Calculated properties

rev-vdW-DF2 run on bare Cu(100), ordered monolayer of the carboxylic acid C3H6O2 (R-COOH → RCOO* + ½ H2, R = ethyl) (remark: this kind of calculation missed its lab check) finished: surface density that minimises the energy per adsorbed molecule (3.94, 4.51 and 5.26 compared) = 5.26 molecules/nm²
BEEF-vdW on rev-vdW-DF2 geometries run on bare monoclinic HfO2(-111), ordered monolayer of the thiol C6H6S (R-SH → RS* + H*, R = phenyl, H* on a surface anion) (remark: this kind of calculation missed its lab check; at one density or more, protons moved, so the layer isn't quite the equation's product) finished: coverage Γ with the lowest energy per adsorbed molecule (2.29 or 4.58) = 2.29 molecules/nm²